Simulation summary

The reaction O-H* + RuCpEt(CO)2 → O-Ru(C5H5)(CO)2* + C2H6 (RuCpEt(CO)2 = dicarbonyl(cyclopentadienyl)(ethyl)ruthenium) on a-SiO2 with a surface OH coverage of 4.1 per nm² (supercell area 1.45 nm², p_gas = 10 Pa) was studied in transition-state theory on optB88-vdW//r2SCAN+rVV10 (remark: r2SCAN+rVV10 missed its lab check on sticking probabilities; an approximate top, which may be no true saddle; one patch of a glass that a learned potential made; the slab has a lower form), where its Arrhenius activation energy E_a with the adsorbed state as initial state, T = 250 °C equals 1.04 eV, its log10(k/s⁻¹) from the adsorbed state at 250 °C equals 4.1, its log10 of the back-reaction rate constant in s⁻¹ at 250 °C equals -2.4 and its log10 of the fraction of impinging molecules that react at 250 °C equals -3.5.